Simulation summary

monoclinic La2Ag3Cu (No. 8); DFT (r2SCAN); average nearest-neighbor distance at the 10-coordinate Cu site: 3.077 angstrom